Calculated properties

PoAlGaS₄ (I4̄) by HSE (remark: doubtful: it includes the strain energy of another functional's geometry) => mixing energy relative to PoAl₂S₄ and PoGa₂S₄ in the I4/m structure 1.569 meV atom⁻¹